| Compound | System | Method | Remark | Result |
|---|---|---|---|---|
| Al(N(CH3)2)2I adsorbed on Al/Cu-terminated θ-CuAl2(101) | - | RPBE//rev-vdW-DF2 | the same calculation in rev-vdW-DF2 missed its lab check on binding energies | harmonic free energy of adsorption at 10 Pa and 200 °C 0.73 eV; harmonic free energy of adsorption at 10 Pa and 300 °C 1.05 eV; harmonic free energy of adsorption at 10 Pa and 400 °C 1.37 eV |
| rhombohedral perovskite LaAlO3 | calcium-on-aluminum substitution | r2SCAN with HSE06 band edges + a polaron self-interaction correction | such peaks were too low in GaN; this method missed its lab check on levels | E_em (radiative e⁻ capture, initial charge 0) 3.08 eV |
| GaN | fluorine-on-nitrogen substitution complexed with an iron-on-gallium substitution, charge +1, spin 2, about Cs symmetry, nucleus: Ga with 4 N at 1.94 to 1.95 Å, 3.01 Å from the atom with the most spin, mean of 2 alike | HSE | the isotropic part lacks core polarization | ⁶⁹Ga isotropic hyperfine coupling 8.55 MHz; b(⁶⁹Ga) (axial hf term, A∥ = a + 2b) 0.87 MHz |
| O vacancy near the amorphous Al2O3/amorphous InGa3Zn2O8 interface | 2.3 Å into the amorphous InGa3Zn2O8 from interface 2, total charge 0, reaction: the O vacancy + H2 → 2 H on its cations | HISS | one path at one site in one model; only one step of a longer route, starting from an intermediate; not checked against measurements | energy of the reaction-path starting point relative to the neutral site and H2 at infinite separation 0.97 eV; apparent reaction barrier measured from the isolated neutral site and gaseous H2 1.51 eV |